Computed values

1. In₄Te₃S in Cmmm: HSE06@PBE computed band-gap energy 0.48 eV
2. barium selenide (BaSe) in Fm3̄m, on the lattice of BaS: HSEsol computed band-gap energy 2.49 eV; vs measured: unstrained BaSe (Fm-3m): band gap = 3.7 eV
3. Na₂VOsO₆ in R3̄: GGA-PBE computed band-gap energy 0.00 eV
4. BiSbTe₃ in R3m: HSE06 computed band-gap energy 0.57 eV
5. HfVCSi in R3m: revTPSS computed band-gap energy 0.00 eV
6. SnGeS₂Se₂ in Pm, +0.8% uniaxial strain along [001]: PBE+D3(BJ) computed band-gap energy 0.25 eV
7. GeSiN2O in P21, +0.75% biaxial strain in the (100) plane: GGA-PBEsol computed band-gap energy 3.47 eV
8. InBPSb in P3m1: HSE06 computed band-gap energy 0.00 eV
9. indium monosulfide (InS) in P6₃/mmc: HSE06 computed band-gap energy 1.50 eV; vs measured: InS (orthorhombic, Pnnm): band gap = 2.07 eV (4.2 K)
10. Sc₇GaN₈ in P2/m: SCAN computed band-gap energy 0.63 eV
11. WMoO₆ in I4/mmm, at 7.5 GPa: GGA-PBEsol computed band-gap energy 0.24 eV
12. zinc tungstate (ZnWO₄) in P2/c, +0.5% biaxial strain in the (001) plane: HSE06@PBE computed band-gap energy 4.66 eV
13. HfZr3O8 in Amm2, -0.75% biaxial strain in the (001) plane: HSE06@PBE computed band-gap energy 6.21 eV
14. silica (SiO₂) in Fd3̄m, +1.2% uniaxial strain along [111]: GGA-PBE computed band-gap energy 5.29 eV; vs measured: unstrained SiO2 (phase not stated): band gap = 8.8 eV (approximate value)
15. Pb4SnS4Te in R3m, +4.5% uniaxial strain along [010]: LDA computed band-gap energy 0.00 eV
16. SnZnO2 in P4mm: r²SCAN computed band-gap energy 1.70 eV